DFT results

We ran harmonic transition-state theory on optB88-vdW//rev-vdW-DF2 on the reaction CHC* → CH* + C* on Co/Si-terminated CoSi(100) (remark: the same calculation in rev-vdW-DF2 missed its lab check on barriers; the surface itself rearranges) and found that its 300 °C reverse rate constant per site at unit coverages, log10(k/s⁻¹) is 4.8.
When SiHCH3(a) → SiCH3(a) + H(a) on the Ni(111) facet is calculated with harmonic transition-state theory on rev-vdW-DF2 (remark: this method missed its lab check on barriers; a stray imaginary mode, so a lower structure may lie near; no saddle was found on the path), the 300 °C reverse rate constant per site at unit coverages, log10(k/s⁻¹) is 9.8.
We ran harmonic transition-state theory on RPBE//rev-vdW-DF2 on dissociation of adsorbed Si₂H₆ into SiH₃SiH₂* and H* on Si-terminated t-MoSi₂(112) (tetragonal) and found that its 300 °C reverse rate constant per site at unit coverages, log10(k/s⁻¹) is -1.0 and its log10 of the reactive sticking coefficient at 300 °C is -8.8.
When the loss of one H atom from adsorbed AlH(CH₃) to the Al/Ir-terminated IrAl(110) surface, leaving Al(CH₃)* and H* is calculated with harmonic transition-state theory on rev-vdW-DF2 (remark: this method missed its lab check on barriers), the 300 °C reverse rate constant per site at unit coverages, log10(k/s⁻¹) is 11.0.
When bond cleavage in B2* to give 2 B* at the tetragonal WSi₂(112) surface terminated by Si atoms is calculated with harmonic transition-state theory on RPBE//rev-vdW-DF2 (remark: an adsorbed atom has sunk below the surface; the surface itself rearranges; the barrier may be too low, as DFT didn't follow the whole path), the 300 °C reverse rate constant per site at unit coverages, log10(k/s⁻¹) is 2.0.
When detachment of acac from BH₂ in BH₂OC(CH₃)(CHC(CH₃)(O))* on Ir(211), with both fragments remaining adsorbed (acac: acetylacetonate) is calculated with harmonic transition-state theory on r2SCAN+rVV10//rev-vdW-DF2 (remark: the same calculation in rev-vdW-DF2 missed its lab check on barriers; the barrier may be far too high, as the path may not begin at the reactant's lowest pose; the saddle is mainly another motion than the bond's breaking; further bonds break past the saddle), the 300 °C reverse rate constant per site at unit coverages, log10(k/s⁻¹) is 2.9 and the log10 of the reactive sticking coefficient at 300 °C is 0.0.
We ran harmonic transition-state theory on RPBE//rev-vdW-DF2 on the reaction Ru(CH3C(O)CHC(CH2)O)(acac)(CO)2* → Ru(acac)(CO)2* + CH3C(O)CHC(CH2)O* on Ru(0001) precovered with 15.7 Si per nm² (1.59 nm² cell, acac: acetylacetonate) (remark: the search may have missed a lower arrangement of the layer; the barrier may be far too high, as the top wasn't joined to the reactant; no saddle, as the path falls straight to the products; further bonds break past the saddle) and found that its 300 °C reverse rate constant per site at unit coverages, log10(k/s⁻¹) is -17.2.
When the reaction AlH2* + CuCl* → AlH2Cl* + Cu* on Cu(111) is calculated with harmonic transition-state theory on r2SCAN+rVV10//rev-vdW-DF2 (remark: the same calculation in rev-vdW-DF2 missed its lab check on barriers; the saddle is only one stage's, and another may be higher; DFT didn't follow the whole path), the 300 °C reverse rate constant per site at unit coverages, log10(k/s⁻¹) is 10.3.
When Mo(N(CH₃)₂)4* → Mo(CH₃NCH₂)(N(CH₃)₂)3* + H* on Si-precovered Mo(110) (14.3 Si/nm²) (1.75 nm² surface supercell) is calculated with harmonic transition-state theory on RPBE//rev-vdW-DF2 (remark: an adsorbed state may be short-lived; the surface itself rearranges), the 300 °C reverse rate constant per site at unit coverages, log10(k/s⁻¹) is 12.5.
When the dissociation step Mo(HF)NF(ad) → MoNF(ad) + HF(ad) on β-Mo₂N(001) with mixed Mo/N termination is calculated with harmonic transition-state theory on rev-vdW-DF2 (remark: this method missed its lab check on barriers; a lower minimum than the products' lies just after the saddle; no saddle, as the path falls straight to the products), the 300 °C reverse rate constant per site at unit coverages, log10(k/s⁻¹) is 9.1.
We ran harmonic transition-state theory on RPBE//rev-vdW-DF2 on *O₃ → *O₂ + *O on Rh(111) predosed with oxygen to 6.0 atoms nm⁻² (1.01 nm² surface supercell) and found that its 300 °C reverse rate constant per site at unit coverages, log10(k/s⁻¹) is -2.5 and its log10 of the reactive sticking coefficient at 300 °C, neglecting site blocking by the layer is 0.0.
When the elementary step TaI₅* + AlCl₂* → TaI₄* + AlCl₂I* on Al-terminated Al₃Ta(110) is calculated with harmonic transition-state theory on optB88-vdW//rev-vdW-DF2 (remark: the same calculation in rev-vdW-DF2 missed its lab check on barriers), the 300 °C reverse rate constant per site at unit coverages, log10(k/s⁻¹) is -1.2.
We ran harmonic transition-state theory on RPBE//rev-vdW-DF2 on the bond scission of adsorbed CH₃NH₂ that gives CH₃* and NH₂* on the Si-terminated (101̄2) surface of NbSi₂ and found that its 300 °C reverse rate constant per site at unit coverages, log10(k/s⁻¹) is -9.1 and its log10 of the reactive sticking coefficient at 300 °C is -12.1.
We ran harmonic transition-state theory on RPBE//rev-vdW-DF2 on SiF₃CH₃* → CH₃* + SiF₃* over the Si-terminated (011) facet of PtSi (b < a < c) and found that its 300 °C reverse rate constant per site at unit coverages, log10(k/s⁻¹) is -13.4 and its log10 of the reactive sticking coefficient at 300 °C is -22.3.
When the reaction H2O* + I* → HI* + OH* on Al-terminated Al3Ti(110) is calculated with harmonic transition-state theory on r2SCAN+rVV10//rev-vdW-DF2 (remark: the same calculation in rev-vdW-DF2 missed its lab check on barriers), the 300 °C reverse rate constant per site at unit coverages, log10(k/s⁻¹) is 11.1.
When the loss of one H atom from adsorbed HfHCl to the Hf/N-terminated HfN(100) surface, leaving HfCl* and H* is calculated with harmonic transition-state theory on r2SCAN+rVV10//rev-vdW-DF2 (remark: the same calculation in rev-vdW-DF2 missed its lab check on barriers; the program warned about an electronic state), the 300 °C reverse rate constant per site at unit coverages, log10(k/s⁻¹) is 8.9.
When the reaction SiH4* → SiH3* + H* on Ni/Si-terminated NiSi(111) precovered with 1.9 acac per nm² (1.54 nm² cell, acac: acetylacetonate) is calculated with harmonic transition-state theory on RPBE//rev-vdW-DF2, the 300 °C reverse rate constant per site at unit coverages, log10(k/s⁻¹) is 1.5 and the log10 of the reactive sticking coefficient at 300 °C, neglecting site blocking by the layer is -7.6.
We ran harmonic transition-state theory on RPBE//rev-vdW-DF2 on the reaction Co(acac)2* → Co(acac)* + acac* on Si-terminated CoSi2(111) (acac: acetylacetonate) (remark: DFT didn't follow the whole path) and found that its 300 °C reverse rate constant per site at unit coverages, log10(k/s⁻¹) is -3.2 and its log10 of the reactive sticking coefficient at 300 °C is -15.8.
We ran harmonic transition-state theory on rev-vdW-DF2 on the formation of CH₂* and C* from CH₂C* on the Si/Ti termination of C54-TiSi₂(131) (cell axes ordered a < b < c) (remark: this method missed its lab check on barriers; the surface itself rearranges) and found that its 300 °C reverse rate constant per site at unit coverages, log10(k/s⁻¹) is 2.0.
We ran harmonic transition-state theory on r2SCAN+rVV10//rev-vdW-DF2 on the reaction Mo(Cp)* + H* → Mo* + CpH* on Si-terminated Mo3Si(110) (remark: the same calculation in rev-vdW-DF2 missed its lab check on barriers; only an estimate, as no saddle converged) and found that its 300 °C reverse rate constant per site at unit coverages, log10(k/s⁻¹) is 5.3.
We ran harmonic transition-state theory on optB88-vdW//rev-vdW-DF2 on CHCC* → CH* + C2* on Al-terminated θ-CuAl₂(001) (remark: the same calculation in rev-vdW-DF2 missed its lab check on barriers) and found that its 300 °C reverse rate constant per site at unit coverages, log10(k/s⁻¹) is 0.3.
We ran harmonic transition-state theory on rev-vdW-DF2 on the reaction Ta(NH3)Cp(CO)2* → Ta(NH3)Cp(CO)* + CO* on N-terminated ε-TaN(10-11) (remark: this method missed its lab check on barriers; the barrier may be far too high, as the path may not begin at the reactant's lowest pose; an earlier saddle may be higher) and found that its 300 °C reverse rate constant per site at unit coverages, log10(k/s⁻¹) is 6.3.
When Al–I bond scission in Al(Me-amd)I2* yielding Al(Me-amd)I* + I* on the Al/Sc termination of Al₃Sc(111) (Me-amd: N,N'-dimethylacetamidinate) is calculated with harmonic transition-state theory on optB88-vdW//rev-vdW-DF2 (remark: the same calculation in rev-vdW-DF2 missed its lab check on barriers), the 300 °C reverse rate constant per site at unit coverages, log10(k/s⁻¹) is 9.0 and the log10 of the reactive sticking coefficient at 300 °C is 0.0.
We ran harmonic transition-state theory on rev-vdW-DF2 on the reaction TiI4* + AlCl3* → AlCl3I* + TiI3* on Al-terminated γ-TiAl(110) (remark: this method missed its lab check on barriers; DFT didn't follow the whole path) and found that its 300 °C reverse rate constant per site at unit coverages, log10(k/s⁻¹) is 4.1.